BaPdPtSb2 (P4/nmm); Meep, on r2SCAN; polarization extinction ratio (PER) of the wire grid at 365 nm: 20.4 dB; optical transmission through the wire-grid polarizer (WGP) at 365 nm: 65 %
Sc<sub>2</sub>Te (#62); r2SCAN; calculated density: 5.08 g/cm^3; E<sub>hull</sub> (compound itself excluded from the hull): -7 meV atom⁻¹; crystal binding energy relative to isolated atoms: 4.37 eV per atom; density of states at the Fermi energy: 0.80 per eV per atom
Zr<sub>8</sub>C<sub>3</sub>O<sub>2</sub> (#12); r2SCAN; K<sub>0</sub>: 170 GPa
Ru<sub>2</sub>Si (#62), (010) face; r2SCAN+rVV10; work function Φ: 4.9 eV
CoSn<sub>2</sub> (cobalt distannide) (#140), (112) face; r2SCAN; work function Φ: 4.4 eV
TiIn (P4/mmm); r2SCAN; maximum atomic magnetic moment μ<sub>max</sub>: 1.07 μB; saturation magnetization: 0.00 T; absolute DOS spin polarization at E<sub>F</sub>: 0.00 %; energy advantage of parallel spin alignment over the best alternative arrangement: -17 meV per magnetic atom
CuNbTe<sub>2</sub> (#186); rev-vdW-DF2; volume: 23 Å3/atom
PbGe<sub>3</sub> (#115), wavelength: 1000, thickness: 10; r2SCAN+rVV10, for the best-conducting or the mean polarisation (remark: above a zero of ε1 at 0.32 eV that is too damped to count); lowest plasmon energy (best-conducting or mean polarization): 14.75 eV